Simulation summary

Si2GeN4 [P2_1/m], neutral silicon vacancy (V_Si) (site 2 of 2), supercell size: 28 atoms / PBEsol (remark: doubtful: the cell isn't fully relaxed) / net μ_spin per cell 3.872 Bohr magnetons / maximum local spin moment 0.658 Bohr magnetons